a bilayer of ZrSSe (S-Zr-Se from the bottom) on ZrSe2 with its upper layer shifted 5/6 of the cell's long diagonal from AbC CaB stacking, sites lettered from the bottom, anions in capitals, strained to a common lattice, AbC AbC is at 1/3 by r2SCAN+rVV10 (remark: not checked against measurements) → energy difference ΔE from the AbC AbC configuration 54.58 meV per unit cell, van der Waals gap (distance between facing atomic planes) 3.421 Å, out-of-plane potential difference (top minus bottom, in vacuum) -89.1 mV
SnSSe/PtSe$_{2}$ van der Waals bilayer in AbC BcA stacking, upper SnSSe layer with S facing PtSe$_{2}$, Se facing vacuum and Sn in between, sites lettered from the bottom, anions in capitals, strained to a common lattice by r2SCAN+rVV10 (remark: not checked against measurements) → energy difference ΔE from the AbC AbC configuration -1.27 meV per unit cell, van der Waals gap (distance between facing atomic planes) 3.026 Å, out-of-plane potential difference (top minus bottom, in vacuum) 279.1 mV, interlayer shear phonon frequency with the layers treated as rigid 16.5 cm⁻¹, interlayer breathing mode frequency in the rigid-layer approximation 28.2 cm⁻¹, net electron gain of the top layer from the bottom layer 1.70 ×10¹² cm⁻²